Computed values

Calculations on interstitial Mo in monoclinic HfO2 in P21/c (net spin 0 μB at charge 0 and 1 μB at charge -1, in a metastable form at charge 0) with r2SCAN meta-GGA (remark: a lower electronic state was found; from an extrapolated curve; such barriers missed their lab check, and real ones can be far lower) yield a ΔE$_{b}$ for e⁻ capture (Marcus), initial charge state 0 of 0.06 eV.